DFT results

formula & symmetry & functional & Bi-projected ⟨ωph⟩ [cm⁻¹] & In-projected ⟨ωph⟩ [cm⁻¹] & S-projected ⟨ωph⟩ [cm⁻¹] \\
\hline
Bi4In2S9 & No. 165 & r²SCAN+rVV10 & 75 & 109 & 201 \\